Calculated properties

Compound, Space group, System, Method, Quadrupole coupling eQVzz/h of ²⁷Al [MHz], Net spin on the atom (in its Voronoi cell) [electrons]
alpha-Al2O3, R-3c, "Y on Al's site next to Zn on Al's site, charge 0, spin 1/2, about C1 symmetry, nucleus: Al with 6 O at 1.85 to 1.96 Å, 1.92 Å from the atom with the most spin", PBEsol on HSE06 geometries, 2.64, -0.002
wurtzite aluminum nitride, "P63mc, hexagonal", "complex of Hf incorporated on the Al sublattice and Hf incorporated on the Al sublattice, charge +1, spin 1/2, about Cs symmetry, nucleus: Al with 4 N at 1.85 to 1.90 Å, 3.24 Å from the atom with the most spin", PBEsol on HSE06 geometries, -3.65, 0.008